Simulation summary

Calculations on the ligand transfer O* + SOF2 → O-SOF* + F*, which hands F to a top Mg atom (originally bonded to 5 O) on pristine MgO(100) surface (1.41 nm^2 surface supercell) with r²SCAN+rVV10 (remark: a halogen has also taken the site of a surface O; its electronic state is in doubt; other bonds change too) yield a zero-point energy correction to the reaction energy, from separated reactants to product of -0.01 eV.